Q: What does rigid-ion Morse (force field) give for monoclinic CoNi3O4 (P2/m) (+1.5% axial strain along [100] at fixed cross-section)?
A: The energy relative to the unstrained cell is 2.089 meV/atom and the uniaxial stress, positive in tension is 4.753 GPa.

Task: estimate the SCAN result for rhombohedral GaAlAsSb (R3m) (-1% uniaxial strain parallel to [0001]).
Answer: theoretical band gap 0.8 eV